Simulation summary

| crystal | symmetry | case | method | remark | result |
|---|---|---|---|---|---|
| 1T-TiTe2 | No. 164 | gold incorporated on the titanium sublattice (Au_Ti), on 1 of 9 sublattice sites | rev-vdW-DF2 | - | energy of substitution 2.77 eV |
| In2Ge2O7 | Fd-3m | Hg substituting for In, 1 in 8 | r2SCAN+rVV10 | - | total spin moment ms of the cell 1 μ_B; max. atomic spin moment ms 0.122 μ_B |
| Ga4Al3P2As5 | Cm | neutral As vacancy (site 5 of 5), 42-atom cell | DD-r2SCANH | doubtful | computed maximum bandgap in the neighbourhood of the Fermi energy 0.898 eV |
| Al2 Y1 Zn2 | No. 139 | - | LDA | - | mean density of states in a window of roughly ±0.4 eV centred on EF 0.281 states/eV per atom |
| NaYSSe | R3m | (11-20) surface, 6.0 Å film | r2SCAN+D3(BJ)-ATM | - | EA 2.81 eV |
| Cd1 In4 O8 Zn1 | No. 160 | neutral antisite cadmium on the zinc sublattice (Cd_Zn), cell size N_atoms = 56 | HSE06 | - | computed maximum bandgap in the neighbourhood of the Fermi energy 1.974 eV; computed energy gap between occupied and unoccupied states 1.974 eV |
| TaPtSe3Te | Cm | Nb substituting for Ta, 16.7% Nb | optB88-vdW | - | mean density of states in a window of roughly ±0.4 eV centred on EF 0.487 states/eV per atom |
| Cl1 H2 Y1 | No. 191 | (11-20) slab, 11.4 Å slab | HSE06 | - | computed band gap Eg 2.28 eV |